Simulation summary

Cs4BaCl6 in R-3c, (11-20) face / r2SCAN+rVV10 / surface energy γ 0.18 J/m²
Hg8Zn3MnSe12 in P1 / r2SCAN+rVV10 / density 7.24 g/cm^3 / energy above the lowest-energy combination of other phases 26 meV/atom / E_coh per atom 2.38 eV atom⁻¹
Bi3GaO6 in Cmc21 / DFT-r2SCAN / magnetization M 0.00 Bohr magnetons per atom
Ca2InPN4 in Pmn21 / DFT (LDA) / density 4.26 g/cm^3 / energy above the lowest-energy combination of other phases 155 meV/atom
AgMg8Al15O32 in R-3m / DFT-r2SCAN (remark: the magnetic order is undecided) / magnetization M 0.04 Bohr magnetons per atom
RuRh2 in I4/mmm, (103) surface / RPBE / non-dissociative H2O adsorption energy with the RPBE functional -0.20 eV
Ag3Sn2Ge3P6 in I-43m / DFT-r2SCAN / enthalpy of formation -0.07 eV atom⁻¹
Na2HgF4 in I41/amd / r2SCAN+rVV10 / density 5.82 g/cm^3 / energy above the lowest-energy combination of other phases 16 meV/atom / E_coh per atom 3.34 eV atom⁻¹
BaMn2Si2O7 in C2/c, (110) surface / r2SCAN+U / surface energy γ 0.78 J/m²
ordered Mg0.8Zn0.2Se in R3m, Cu dopant on a Zn site / r2SCAN+rVV10, against HSE06's band edges / acceptor energy level EA measured from the top of the valence band 1.79 eV / deepest defect level measured from the nearest band edge 1.26 eV
orthorhombic MgB12C2 / DFT-r2SCAN / magnetization M 0.00 Bohr magnetons per atom
Fe3Pt7 in C2/m / DFT-r2SCAN / bulk modulus B0 234 GPa